Calculated properties

| crystal | symmetry | system | method | remark | result |
|---|---|---|---|---|---|
| Al2Ga3NP4 | C2 | - | DFT-PBEsol | - | hole effective mass mh* harmonically averaged over directions 0.309 m_0; mixing energy relative to Al₅NP₄ and Ga₅NP₄ in the I4̄ structure -13.99 meV atom⁻¹ |
| CsHgTlCl6 | P312 | - | GAM | doubtful | hole effective mass mh* harmonically averaged over directions 4.687 m_0 |
| Ta₂WMoO₁₁ | R3m | nanosheet, 1L | TPSS | doubtful | hole effective mass mh* harmonically averaged over directions 1.627 m_0 |
| NiSe₅SF₂ | P1 | - | rev-vdW-DF2 | - | hole effective mass mh* harmonically averaged over directions 0.668 m_0; mixing energy relative to NiS₆F₂ and NiSe₆F₂ in the P1̄ structure 4.430 meV atom⁻¹ |